Simulation summary

Task: estimate the HISS result for an As dangling bond (backed by two Ga and one Al) near the interface of Al2O3 on As-terminated GaAs(001) (1.0 Å into the GaAs from interface 2, the lower As-terminated (001) face of GaAs against Al2O3, total charge +1, reaction: among the atoms of As-H, a step that breaks As-H and forms As-H and As-As) (remark: one path at one site in one model; not checked against measurements).
Answer: energy of the initial state relative to the neutral passivated site alone and a hole at the valence edge of GaAs -0.30 eV